Simulation summary

[r²SCAN] spinel MgRh2O4, at T = 600 K: median mean free path of heat-carrying phonons = 73 nm, v_median of heat-carrying phonons = 3.4 km/s, κ-weighted median phonon relaxation time = 21 ps
[r2SCAN+U] NiV3O8 (P1), at 300 K: lattice component of thermal conductivity (κ_l) = 4.8 W/(m K), κ_L (isotopically pure) = 4.8 W/(m K), lattice thermal conductivity of a polycrystal with 100 nm grains = 3.4 W/(m K), lattice thermal diffusivity = 1.8 mm²/s, constant-volume heat capacity = 2.66 MJ/(m³ K), heat-capacity-weighted anharmonic phonon linewidth as a percentage of frequency = 3.3
[r2SCAN+rVV10] 3R-WSe2, at T = 300 K: lattice thermal conductivity along the a axis within a single 100 nm grain = 23 W/(m K), lattice thermal conductivity κ_L of an individual 100 nm crystallite along the b axis = 23 W/(m K), lattice contribution to the thermal conductivity along c within one grain of size 100 nm = 0.74 W/(m K)
[r2SCAN and HSE06] In2IrO6 (Pnnm): static dielectric constant ε_0 = 21.3
[HSE06] Tm2CdGe2 (P4/mbm): intrinsic charge-carrier density (n_i, 300 K) = 1.3e+21 cm⁻³, intrinsic charge-carrier density (n_i, 600 K) = 1.4e+21 cm⁻³, intrinsic charge-carrier density (n_i, 900 K) = 1.4e+21 cm⁻³
[r2SCAN+rVV10 and r2SCAN] ZrMo2O8 (C2/m): Fröhlich α (electrons) = 2.83, electron polaron stabilization energy = 200 meV, electron effective mass including polaronic renormalisation = 2.0 m_0, Fröhlich polaron coupling constant for holes = 4.17, polaron binding energy E_p (holes) = 309 meV, polaron mass for holes = 7.3 m_0
[r²SCAN] tetragonal ordered Sr0.5Ca0.5CuF4 (I-4) (remark: without LO-TO splitting): top zone-centre optical mode = 506 cm-1
[r²SCAN] tetragonal Ba2TbNbO6 (I4/m) (remark: without LO-TO splitting): top zone-centre optical mode = 797 cm-1
[HSE06 + SOC] tetragonal zircon BiVO4 (I41/amd), electrons: Seebeck coefficient at 600 K and a carrier concentration of 1e+18 cm⁻³ = -739 μV K⁻¹, Seebeck coefficient at 600 K and a carrier concentration of 1e+19 cm⁻³ = -541 μV K⁻¹, Seebeck coefficient at 600 K and a carrier concentration of 1e+20 cm⁻³ = -343 μV K⁻¹, Seebeck coefficient at 600 K and a carrier concentration of 1e+21 cm⁻³ = -149 μV K⁻¹
[r2SCAN + SOC] rhombohedral HfNb(PO4)3 (R3c), electron transport: Seebeck coefficient at 900 K and a carrier concentration of 1e+18 cm⁻³ = -782 μV K⁻¹, Seebeck coefficient at 900 K and a carrier concentration of 1e+19 cm⁻³ = -583 μV K⁻¹, Seebeck coefficient at 900 K and a carrier concentration of 1e+20 cm⁻³ = -384 μV K⁻¹, Seebeck coefficient at 900 K and a carrier concentration of 1e+21 cm⁻³ = -182 μV K⁻¹
[PBEsol] Co2B (Fddd): current-weighted electron mean free path at 300 K = 6.5 nm, net majority-spin polarisation of the electric current = 77 %
[r2SCAN+U] rhombohedral PbNiF6 (R-3): formation energy per atom = -2.19 eV/atom
[r²SCAN] NaScGe2O6 pyroxene: rms vibrational amplitude of Na in the a direction at 298 K = 0.158 angstrom, b-axis RMS displacement of Na at 298 K = 0.113 angstrom, rms displacement of Na along c at 298 K = 0.131 angstrom, rms vibrational amplitude of Sc in the a direction at 298 K = 0.071 angstrom, b-axis RMS displacement of Sc at 298 K = 0.072 angstrom, rms displacement of Sc along c at 298 K = 0.072 angstrom
[r2SCAN + SOC] monoclinic SrSb2 (P21/m), electron transport (remark: The undoped crystal's own electrons and holes change the coefficient by 10 μV/K or more up to 10¹⁹ per cm³ at 300 K, up to 10²⁰ at 600 K and up to 10²⁰ at 900 K, and the second set's often at heavier doping and lower temperature too. Those values hang on the gap, and on giving electrons and holes the same relaxation time. r2SCAN usually makes a gap too narrow. HSE06 gives these bands a gap of 0.07 eV): highest power factor normalised by the relaxation time at 300 K = 31 ×10¹⁰ W/(m K² s), highest power factor normalised by the relaxation time at 600 K = 77 ×10¹⁰ W/(m K² s), highest power factor normalised by the relaxation time at 900 K = 110 ×10¹⁰ W/(m K² s)
[r2SCAN + SOC] trigonal PtP2O6F2 (P-3), electron transport (remark: The electrons are so heavy that they may hop rather than move in bands, which the calculation assumes): Seebeck coefficient at 900 K and a carrier concentration of 1e+18 cm⁻³ = -892 μV K⁻¹, Seebeck coefficient at 900 K and a carrier concentration of 1e+19 cm⁻³ = -693 μV K⁻¹, Seebeck coefficient at 900 K and a carrier concentration of 1e+20 cm⁻³ = -494 μV K⁻¹, Seebeck coefficient at 900 K and a carrier concentration of 1e+21 cm⁻³ = -295 μV K⁻¹
[r²SCAN] Sr3GeO5 (P4/ncc): electronic dielectric constant = 3.31, lattice contribution to the static dielectric constant = 9.68, refractive index = 1.82, birefringence = 0.021, reflectivity below the band gap = 0.084, electronic dipole polarizability = 14.4 Å³ per formula unit